Simulation summary

La impurity replacing Hf at the 180° DW on (010) in the polar o-phase (Pca2_1) of HfO2, with the tetragonal pattern kept and the polar layers in register, charge -1, defect at (0, 0, 0) of the non-polar parent's cell, one defect per 106 Å² of wall / r2SCAN+rVV10 / shortest bond length of La at its most favourable position at the domain wall 2.22 Å / QB(La), lowest-energy site at the wall 2.15 e / min. La bond length (preferred domain) 2.22 Å / net atomic charge of La from Bader analysis, preferred domain 2.14 e